Calculated properties

* bare Cu(111), reaction Ru(tmm)(CO)3 → Ru(CO)3* + tmm* (Ru(tmm)(CO)3 = tricarbonyl(trimethylenemethane)ruthenium) at a full inhibitor layer of butanoic acid (bound by nPrCOOH → C4H7O2* + ½ H2; 6.1 per nm²), 1.48 nm² cell: rev-vdW-DF2//r2SCAN+rVV10 (remark: not checked against measurements; a surface atom is drawn up, over an unknown barrier; from a constrained structure, not a true saddle; its electronic state is in doubt; the inhibitors move aside, over an unknown barrier) saddle-point energy relative to the isolated reactants 3.29 eV, reaction barrier from the adsorbed state 3.62 eV, transition-state energy difference between the inhibited and uninhibited surfaces (inhibited − uninhibited, each at its best site) 3.29 eV
* clean NiAl (110) facet, reaction Hf(NMe2)4 → C8H23HfN4* + H* (by C-H scission; Hf(NMe2)4 = tetrakis(dimethylamido)hafnium) at a full inhibitor layer of butanethiol (bound by BuSH → C4H9S* + ½ H2; 6.5 per nm²), 0.92 nm² cell: r2SCAN+rVV10 (remark: not checked against measurements; a surface atom is drawn up, over an unknown barrier; from a constrained structure, not a true saddle; the inhibitors move aside, over an unknown barrier) saddle-point energy relative to the isolated reactants 6.32 eV, transition-state energy difference between the inhibited and uninhibited surfaces (inhibited − uninhibited, each at its best site) 7.81 eV